{"formula": "Ag₃Co₂PdSc₃Zn₃", "sg": "Imm2", "xc": "DFT-r2SCAN", "average distance from Co to its 8 nearest neighbors [Å]": 2.733}